Computed values

Within transition-state theory on r2SCAN+rVV10, HfCl4 adsorbed on a full inhibitor layer of C6H6 (bound by C6H6 → C6H5* + ½ H2; 2.7 per nm²), less one molecule per cell, on clean W(110) surface (in-plane cell area 1.48 nm²) (remark: not checked against measurements; with estimated vibrations) is found to have an Arrhenius activation energy of molecular desorption at 250 °C of 2.75 eV, a log10 of the frequency factor for molecular desorption in s⁻¹ at 250 °C of 18.3, a common logarithm of k_des in s⁻¹ for the molecularly adsorbed species leaving intact at 150 °C of -14.5, a common logarithm of k_des in s⁻¹ for the molecularly adsorbed species leaving intact at 250 °C of -8.2 and a common logarithm of k_des in s⁻¹ for the molecularly adsorbed species leaving intact at 350 °C of -3.9.
the Cl + Ga system (two neutral atoms in free space) (lowest of the calculated electronic states) was studied in scalar-relativistic r2SCAN, where its energy of the highest occupied orbital at an internuclear distance of 0.5 Å equals -2.89 eV, its energy of the highest occupied orbital at an internuclear distance of 0.6 Å equals -2.59 eV, its energy of the highest occupied orbital at an internuclear distance of 0.7 Å equals -3.10 eV, its energy of the highest occupied orbital at an internuclear distance of 0.8 Å equals -3.66 eV, its energy of the highest occupied orbital at an internuclear distance of 0.9 Å equals -3.98 eV and its energy of the highest occupied orbital at an internuclear distance of 1 Å equals -4.21 eV.
Within DFT-r2SCAN, the point defect Ge_C in 4H-silicon carbide (lattice site of multiplicity 2 and Wyckoff letter b, bonded to 4 Si, bond lengths averaging 1.88 Å) (remark: the spin is unsure) is found to have a number of unpaired electrons in the +1 charge state of 1, a number of unpaired electrons in the 0 charge state of 0.0 and a local magnetic moment on the Ge atom in charge state +1, within its PAW sphere of 0.18 μB.
Within r2SCAN on r2SCAN+rVV10 geometries, an S atom (bonded to H and C, and to Ir of the surface) of intact adsorbed MeSH on Ir(111) slab with a p(2×2) array of O adatoms in threefold fcc positions (¼ monolayer) (surface coverage 0.98 nm⁻²) is found to have a net Bader charge of the sulfur atom in the ground state of 0.18 e, a QTAIM charge of S in the presence of the core hole, including the hole's charge of -0.05 e and a screening electrons gained by the adsorbate with the core hole (Bader count, which overstates charge transfer) of 0.63.
Within LAK + Boltzmann transport with a constant relaxation time, CaTl₃ (Pm3̄m, cubic) (r²SCAN geometry) (remark: the same calculation in r2SCAN missed its lab check on Hall coefficients for a constant mean free path) is found to have a low-field Hall coefficient R_0 at T = 295 K of -1.21 ×10⁻¹⁰ m³/C.
Al–Y co-doped polar o-phase Hf₀.₅Zr₀.₅O₂ (Pca2_1) with Al on 3.12% and Y on 3.12% of cation sites, compensated by vacancies on 1.56% of O sites (zero pressure, one Hf₁₅Zr₁₅AlYO₆₃ SQS) was studied in r2SCAN+rVV10, where its mean strain-clamped static permittivity, electronic plus ionic equals 23.1, its clamped static relative permittivity along a (long axis) equals 19.4, its ε_22^S (static) equals 24.5 and its ε_c at fixed strain (static, polar axis) equals 25.3.
A C atom (bonded to H, C and S, and to Ru of the surface; one of 2 alike) of intact adsorbed thiophene on clean Ru(0001) surface (surface coverage 0.99 nm⁻²) was studied in PBEsol ΔSCF on r2SCAN+rVV10 geometries (remark: its lab check passed, but had no case like this; at best metastable, as a reacted form is lower), where its C 1s XPS peak position on a Fermi-referenced binding-energy scale calibrated with one measured line equals 284.57 eV.
Within DFT-r2SCAN, B substituting for Si at the (101) twin boundary in C54 TiSi2 (substituting for Si 2.0 Å from the boundary plane, one solute atom per 0.80 nm², with a the shortest axis and c the longest) (remark: not checked against measurements) is found to have an E_seg vs. substitutional solute in bulk TiSi₂ (E_seg < 0: segregation favored) of -0.31 eV.